crystal & space group & system & method & result \\
\hline
Cd5SeTe4 & R3m & -3% biaxial strain in the (0001) plane & DFT-HSE06 & V/N 33 A^3/atom \\
Rb2Zn2OSe2 & C2/m & -1% uniaxial strain along [100] & DFT (LDA) & energy relative to the unstrained structure 0.643 meV/atom; σ (uniaxial, tension positive) -0.917 GPa \\